Computed values

Within r2SCAN meta-GGA, the oxygen self-interstitial (O_i) in rhombohedral Ba3Gd4O9 (R3) is found to have a binding energy for single-O insertion of 0.15 eV, a ΔV on adding one O atom of 7.0 Å³ and a net spin moment change of the simulation cell after inserting one oxygen atom of 0.00 Bohr magnetons.
Within r2SCAN meta-GGA, the Cl/Si1Ge1/H stack (1.5% compressive strain, 8e12 holes/cm²) is found to have a Stark shift of E_g of -52 meV, a voltage on the gate of -1.62 V and a gate-stack CET of 1.63 nm.
tetragonal KNa2VO4 (I-42m) was studied in r2SCAN meta-GGA, where its electron self-trapping energy equals 0.75 eV and its electron polaron level depth (E_CBM − ε_pol) equals 1.83 eV.
Within HSE06 hybrid DFT, rhombohedral MgInCl3 (R-3) is found to have a calculated direct band gap of 3.86 eV.